DFT results

In on Si's site next to interstitial Co in diamond cubic Si (space group Fd-3m) (charge 0, spin 1, about C3v symmetry, nucleus: Co with 9 Si at 2.46 to 2.80 Å and 1 In at 2.57 Å, part of the defect and with the most spin) was studied in PBEsol on HSE06 geometries (remark: not checked against measurements), where its C_Q(⁵⁹Co) equals 21.3 MHz.
Within DD-PBE0 on HSE06 geometries, Co on Hf's site in HfSiO4 (space group I41/amd) (charge -2, spin 3/2, about Cs symmetry, nucleus: Co with 6 O at 2.05 to 2.33 Å, part of the defect and with the most spin) (remark: not checked against measurements) is found to have a C_Q(⁵⁹Co) of -74.8 MHz.